Calculated properties

hydroxylated m-HfO₂(001) at a bridging OH coverage of 7.6 nm⁻², Hf atom (in Cl3Hf; bonded to 3 Cl, and to 3 O of the surface) of the adsorbed product of the step O-H* + HfCl4 → O-HfCl3* + HCl, coverage 0.95 × 10¹⁴ cm⁻²
functional: r²SCAN+rVV10
remark: the product may have lower forms
d_min(Hf–Cl): 2.38 Å
maximum Hf–Cl bond length: 2.42 Å
length of the shortest bond from hafnium to surface oxygen: 2.09 Å
length of the longest bond from hafnium to surface oxygen: 2.14 Å
vertical position with respect to the top non-H surface atom prior to adsorption: 1.1 Å

monoclinic Ga₂O₃, Al–Ga complex (Al_Ga–Gaᵢ), charge +1, at a 4-fold site of Ga, Cs symmetry, atom: the defect's Al, with 4 O and 1 Ga as neighbours
functional: r2SCAN
remark: the structure may be metastable in r2SCAN
largest wavenumber from the one-atom partial Hessian (rest of the lattice frozen): 636 1/cm
Einstein-oscillator wavenumber ν̃_E for one atom vibrating along its second-stiffest axis in an otherwise rigid lattice: 533 1/cm
Einstein wavenumber along the softest principal axis (all other atoms fixed): 426 1/cm

diamond (C), substitutional Bi (BiC)
functional: HSE06
remark: not converged with the cell's size; this method missed its lab check on levels
FWHM at 300 K of the luminescence from hole capture by a centre of charge 0: 0.47 eV

amorphous In-Ga-Zn oxide (In:Ga:Zn = 3:1:2), Zn atom (bonded to 4 O at 1.96 to 2.08 Å), defect-free, quenched sample 1
functional: r²SCAN with semicore states
remark: such values missed their lab check; a learned potential made the glass
⁶⁷Zn NMR quadrupolar coupling parameter C_Q: 19.3 MHz

amorphous phase of In-Ga-Zn-O with 1:1:2 cation stoichiometry, O atom (bonded to 3 In; 3.26 Å from the defect) at an O vacancy (charge 0; the missing O was bonded to 3 In and 1 Zn; nearest metals In at 1.8 Å, Zn at 1.8 Å, In at 2.2 Å, In at 2.9 Å and Zn at 3.7 Å)
functional: r2SCAN
remark: such values missed their lab check; a learned potential made the glass
¹⁷O quadrupolar coupling constant C_Q: 2.21 MHz
EFG asymmetry parameter η: 0.61

gaseous Si(NC4H8)⁻, triplet, anion of: (pyrrolidino)silicon
functional: ωB97X-D3(BJ)
remark: a ground state's spin is unsure
Hirshfeld charge on Si: -0.58 e
Hirshfeld charge on the pyrrolidino ligand: -0.41 e
unpaired spin population on silicon from Hirshfeld analysis: 1.70
Hirshfeld spin population on the pyrrolidino ligand: 0.30

bare cubic TaN(100), distorted, surface Ta atom (bonded to 5 N, and to C of the adsorbate; 0.6 Å below the adsorbate-free surface's top heavy atom; one of 3 alike) beside intact adsorbed aniline, coverage 0.65 per nm²
functional: r²SCAN+rVV10
remark: the thin slab distorts; the surface is metastable, as it has a lower form
d_min(Ta–N): 2.19 Å
maximum Ta–N bond length: 2.24 Å
bond length between surface Ta and adsorbate C: 2.37 Å

the aqueous cleavage of the Si-O bond of Si(OSi(OH)3)(OH)2-OSi(OH)3 (a cluster model of SiO2) by water, 3 further explicit waters, in pure water, associative path
functional: r²SCAN-D4/SMD//B3LYP-D4
remark: this method missed its lab check; in ωB97M-V/SMD it lies below a neighboring minimum, so is no barrier from that side
relative Gibbs free energy of TS1 (Si-O bond forming and 2 H transfers, 25 °C, separated reactants set to zero): 56.1 kJ/mol
ΔG(separated reactants → TS2) at 25 °C (H transfer): 62.4 kJ/mol